[PBEsol on HSE06 geometries] ferroelectric orthorhombic hafnium oxide, Ta–Zr defect pair (TaHf–ZrHf), charge -1, spin 1, about C1 symmetry, nucleus: Zr with 7 O at 2.06 to 2.32 Å, part of the defect, 3.34 Å from the atom with the most spin (remark: the electron may be partly the host's own): net spin on the atom (in its Voronoi cell) = 0.097 electrons
[r2SCAN meta-GGA] Σ3 (111)[1-10] symmetric tilt grain boundary in fluorite CoSi2, tension along z (GB normal) at 0 K, εxx = εyy = 0, 30-site bicrystal, min. width 3.8 Å, inter-GB distance 15 Å, ENCUT = 450 eV, εzz referred to the pure bicrystal length, σzz > 0 for tension (remark: a lower structure of the boundary may exist; the cell has a further fault beside this boundary; not fully relaxed): normal stress (at 14.25% strain) = 17.3 GPa, normal stress (at 15% strain) = 16.0 GPa